Task: estimate the r2SCAN+rVV10 result for AsAuCs2 (space group Cmcm).
Answer: formation energy -0.62 eV per atom

Q: What does HSE give for O7RbScTa2 (space group I-4m2)?
A: The calculated least direct gap is 4.29 eV.

Task: estimate the r2SCAN+U result for CoO4Te (space group I4_1md).
Answer: formation energy -1.22 eV per atom

Task: estimate the r²SCAN result for CaMn2P2 (space group I4/mmm).
Answer: volume 18.3 Å³ per atom

Task: estimate the r²SCAN result for IrNa2O4 (space group C2/c).
Answer: calculated band gap 0.97 eV

Task: estimate the r2SCAN+rVV10 result for F3OPa (space group R32).
Answer: formation energy -3.85 eV per atom

Task: estimate the G0W0 from r2SCAN result for H8N2S4 (space group C2).
Answer: calculated excess of the least direct gap over the band gap by G0W0, before the exciton 0.01 eV

Q: What does r2SCANh give for Li6O4 (space group P-3m1)?
A: The calculated least direct gap is 5.25 eV, the density is 2.11 g/cm³ and the energy above competing phases is 46 meV/atom.

Task: estimate the r2SCAN+U result for BaO6TiU (space group P2_1/c).
Answer: formation energy -3.38 eV per atom

Task: estimate the r2SCAN+rVV10 result for Bi2Cu2O4Se2Y (space group I4/mmm).
Answer: formation energy -1.58 eV per atom

Q: What does r²SCAN give for TeTi (space group P6_3/mmc)?
A: The density is 6.29 g/cm³, the energy above competing phases is 50 meV/atom, the cohesive energy is 4.24 eV/atom and the states at Fermi level is 0.48 per eV per atom.

Q: What does r2SCAN+U give for FeHO4Ti (space group Pc)?
A: The largest atomic moment is 3.98 μB, the magnetisation is 0.00 T and the lead of parallel spins over the best other order is -11 meV per magnetic atom.

Q: What does DD-r2SCANH with spin-orbit coupling give for CaOSZn (space group P6_3mc)?
A: The excess of the least direct gap over the band gap by DD-r2SCANH is 0.00 eV.

Task: estimate the r2SCAN+rVV10 result for BaSnTe4Tl4 (space group R-3m).
Answer: density 7.18 g/cm³, energy above competing phases 44 meV/atom and cohesive energy 3.16 eV/atom

Q: What does GGA-PBE give for CsPt2S3 (space group R-3m)?
A: The formation energy is -0.72 eV per atom.

Q: What does r²SCAN give for In4IrSr (space group Pmma)?
A: The density is 8.44 g/cm³, the energy above competing phases is -28 meV/atom, the cohesive energy is 3.57 eV/atom and the states at Fermi level is 0.23 per eV per atom.

Q: What does r²SCAN give for CaGe3Se4 (space group Pm)?
A: The formation energy is -0.69 eV per atom.

Task: estimate the GGA-PBE result for NaNi2P2 (space group I4/mmm).
Answer: magnetic moment 0.00 μB per atom

Task: estimate the GGA-PBEsol result for Co6Fe3Pr2Si9 (space group I4/mmm).
Answer: formation energy -0.71 eV per atom

Q: What does HSE give for Bi2La2PdPt (space group P3m1)?
A: The density is 10.58 g/cm³ and the energy above competing phases is 69 meV/atom.

Task: estimate the r²SCAN result for LaMg4Si3 (space group P4/mmm).
Answer: bulk modulus 65 GPa

Q: What does r2SCAN+U give for GeLa2MnO6 (space group Pn-3)?
A: The formation energy is -2.93 eV per atom.

Q: What does r2SCAN+U give for CdZnV4O8 (space group I-4)?
A: The density is 5.38 g/cm³ and the energy above competing phases is 12 meV/atom.

Q: What does PBE+U give for CaFeO3 (space group Pnma)?
A: The formation energy is -2.20 eV per atom.